Calculated properties

* Co2Ge (P4/nmm, No. 129): DFT (r2SCAN) first-neighbor distance r(Co–Ge) 2.35 Å
* Hf3Zr2 (Cmcm, No. 63): DFT (r2SCAN) Bader volume averaged over Hf sites 24.4 Å^3, Bader volume averaged over Zr sites 20.4 Å^3